DFT results

compound; system; functional; remark; EB(Hf 4f7/2) (adsorbate-free surface E_vac = 0, calibrated to one experimental line) [eV]
HfO₂(001) (monoclinic, clean surface); "surface Hf atom (bonded to 5 O, and to Cl of the adsorbate; 0.8 Å below the adsorbate-free surface's top heavy atom; one of 2 alike) beside intact adsorbed TiCl4, coverage = 0.95/nm2"; HSE06 ΔSCF on r²SCAN+rVV10 geometries; "its lab check passed, but had no case like this; the surface is metastable, as it has a lower form; its calibration, in a metal, may not carry over; at best metastable, as a reacted form is lower; less sure for a transition metal in a compound"; 22.07
low-cristobalite SiO₂ (101) facet terminated by single silanols at 4.9/nm²; "Hf atom (in C6H17HfN2S; bonded to 2 N and S, and to 2 O of the surface) of the adsorbed product of the step O-Hf(NEtMe)3* + H2S → O-Hf(NEtMe)2(SH)* + HNEtMe (earlier: Hf(NEtMe)4 binds at O-H and loses NEtMe as HNEtMe), coverage = 0.61/nm2"; PBEsol ΔSCF on r²SCAN+rVV10 geometries; "its lab check passed, but had no case like this; its calibration, in a metal, may not carry over; the product may have lower forms; less sure for a transition metal in a compound"; 20.73